First-principles data

formula	symmetry	system	theory	remark	result
ordered Cs1.5Rb0.5N3Br	P4, #75	-	LDA	doubtful	orientationally averaged effective hole mass (harmonic average) 2.413 m₀
In2SnF4	I4/mmm, #139	constrained to the In2PbF4 lattice	HSE06	doubtful: a control may not isolate what it is meant to, or may not be quite as described	calculated band gap 1.84 eV
CsAgPo	P4/nmm, #129	-	r²SCAN	-	volume 38.6 Å³ per atom
LaAuS2	Pnnm, #58	-	HSE06	-	volume 25.8 Å³ per atom